Computed values

Calculations on the (001) facet of Ag2CoCu2 (I4/mmm, #139) (9.0 Å film) with DFT-PBEsol yield a work function of 4.55 eV. With DFT-HSE06, we obtain for a neutral Ti vacancy (site 3 of 4) in Ti4VAl2C3 (R3m) (40-atom cell) a density of states within about 0.4 eV of the Fermi level of 0.272 states/eV per atom. With TM, we obtain for a two-dimensional (2D) nanosheet of AlInS3 (Cmc2_1, #36) (1 layer) (remark: doubtful: it includes the strain energy of another functional's geometry) an energy of formation of -0.88 eV/atom. With MACE-MPA-0+D3(BJ) (machine-learned potential), we obtain for a sheet of InGeTe3 (R-3) (1 layer) an energy of formation of -0.05 eV/atom. With DFT-HSE06, we obtain for the (100) surface of LiAuS2 (C2/m) (13.4 Å film) an electron affinity of 5.27 eV. With DFT-PBEsol, we obtain for the (101) facet of Al4HfTi2 (I4/mmm, #139) (8.3 Å film) a surface energy of 1.88 J/m2. With HSE06+D3, we obtain for a sheet of ScSb3Se4Te2 (Pm) (1 layer) a cleavage energy of 0.27 J/m2. With WC, we obtain for Pt (Fm-3m) a density of states within about 0.2 eV of the Fermi level of 1.847 states/eV per atom and a mean Fermi velocity of 4.151 10⁵ m/s. With DFT (LDA), we obtain for a neutral Sn vacancy defect (site 2 of 5) in ordered Sn0.5Ge0.4Si0.1 (Cm, #8) (30-atom cell) a density of states within about 0.4 eV of the Fermi level of 0.243 states/eV per atom. Calculations on As2CdGeRb (P-1, #2) with DFT-HSE06 yield a calculated smallest direct gap of 1.431 eV. With TM, we obtain for Co3NiSi4Yb2 (C222, #21) a density of states within about 0.4 eV of the Fermi level of 0.505 states/eV per atom. Calculations on a neutral Fe vacancy defect in CrFe2O5 (C2/c, #15) (48-atom cell) with HISS (remark: doubtful: the cells may be in different spin or electronic states, so their differences needn't come from the stated change) yield a net spin moment of the cell of 2 μB and a largest spin moment on one atom of 2.574 μB.